Computed values

## amorphous Si₃N₄ with 4.3×10¹⁴ cm⁻² NH₂ and 4.3×10¹⁴ cm⁻² NH, reaction N-H* + MoO2Cl2 → N-MoO2Cl* + HCl at a full inhibitor layer of butylamine (bound by BuNH2 → C4H11N*; 1.7 per nm²), less one molecule per cell,, 1.16 nm² cell, gas at 10 Pa
transition-state theory on r²SCAN+rVV10 results
remark: not checked against measurements; from a constrained structure, not a true saddle; its edge-sharing tetrahedra may be unusually reactive; one patch of a glass that a learned potential made; the products lie above the transition state; the slab has a lower form; with estimated vibrations
log₁₀ of the net reaction rate per surface site (s⁻¹) at 250 °C, side reactions ignored: 4.2
log₁₀ of the net reaction rate per surface site (s⁻¹) at 400 °C, side reactions ignored: 4.2
log₁₀ of the net reaction rate per surface site (s⁻¹) at 550 °C, side reactions ignored: 4.1

## amorphous SiO₂ surface bearing 4.1 OH groups per nm², reaction [C5H9O2]* + HfCp(NMe2)3 → NMe2* + [C5H9O2]Hf(C5H5)(NMe2)2 (HfCp(NMe2)3 = (cyclopentadienyl)tris(dimethylamido)hafnium) at a full inhibitor layer of pivalic acid (bound by tBuCOOH + OH* → C5H9O2* + H2O; 2.8 per nm²), less one molecule per cell,, 1.45 nm² cell, gas at 10 Pa
transition-state theory on rev-vdW-DF2//r²SCAN+rVV10 results
remark: not checked against measurements; from a constrained structure, not a true saddle; one patch of a glass that a learned potential made; the slab has a lower form; with estimated vibrations
log₁₀ of the net reaction rate per surface site (s⁻¹) at 150 °C, side reactions ignored: -19.0
log₁₀ of the net reaction rate per surface site (s⁻¹) at 250 °C, side reactions ignored: -16.3
log₁₀ of the net reaction rate per surface site (s⁻¹) at 350 °C, side reactions ignored: -14.4

## bare Ru(0001) slab, reaction Hf(NMe2)4 → C8H23HfN4* + H* (by C-H scission; Hf(NMe2)4 = tetrakis(dimethylamido)hafnium) at a full inhibitor layer of isopropanol (bound by iPrOH → C3H7O* + ½ H2; 3.8 per nm²), 1.57 nm² cell, gas at 10 Pa
transition-state theory on r²SCAN+rVV10 results
remark: not checked against measurements; an unconfirmed saddle; assumes that the H is carried off; the inhibitors move aside, over an unknown barrier; with estimated vibrations
log₁₀ of the net reaction rate per surface site (s⁻¹) at 150 °C, side reactions ignored: -11.1
log₁₀ of the net reaction rate per surface site (s⁻¹) at 250 °C, side reactions ignored: -10.2
log₁₀ of the net reaction rate per surface site (s⁻¹) at 350 °C, side reactions ignored: -9.6

## amorphous Al2O3 with 7.2 OH per nm², reaction O-H* + MoCp2H2 → O-MoH2(C5H5)* + CpH (MoCp2H2 = bis(cyclopentadienyl)dihydridomolybdenum) at a full inhibitor layer of (dimethylamino)trimethylsilane (bound by SiMe3(NMe2) + H* → SiC3H9* + C2H7N; 2.7 per nm²), 1.11 nm² cell, gas at 10 Pa
transition-state theory on ωB97M-V//r²SCAN+rVV10 results
remark: not checked against measurements; from a constrained structure, not a true saddle; one patch of a glass that a learned potential made; the final products' energy is unknown; the slab has a lower form; with estimated vibrations
log₁₀ of the net reaction rate per surface site (s⁻¹) at 150 °C, side reactions ignored: -47.9
log₁₀ of the net reaction rate per surface site (s⁻¹) at 250 °C, side reactions ignored: -38.9
log₁₀ of the net reaction rate per surface site (s⁻¹) at 350 °C, side reactions ignored: -32.8